Calculated properties

Task: estimate the r2SCAN+rVV10 result for a gain peak (mostly the symmetric N-H stretch of NH2 bonded to Si) in the infrared difference spectrum (after less before, reacting groups only, field normal to the surface, 20 cm-1 line width) of the step NH3(g) → NH2* + H* (at two bonded surface atoms (bare Si and bare Si)) on Si(110) with adsorbed H covering the rest of the surface (lateral cell size 1.3 nm²) (remark: not checked against measurements; this method's intensities are noisy on Si and Ge, and weak ones by twofold or more; the product may have lower forms).
Answer: IR intensity increase ΔI per cell, as one line of the same peak height 1.7 km/mol

Q: What does r2SCAN+rVV10 give for a gain peak (mostly the scissor of NH2 bonded to Hf and N) in the infrared difference spectrum (after less before, reacting groups only, field normal to the surface, 20 cm-1 line width) of the step O-HfCl3* + N2H4 → O-HfCl2(NHNH2)* + HCl (earlier: HfCl4 binds at O-H and loses Cl as HCl) on OH-terminated α-cristobalite SiO$_2$(101) with 4.9 single Si-OH groups per nm² (lateral cell size 1.6 nm²) (remark: not checked against measurements; the product may have lower forms)?
A: The IR intensity increase ΔI per cell, as one line of the same peak height is 5.9 km/mol.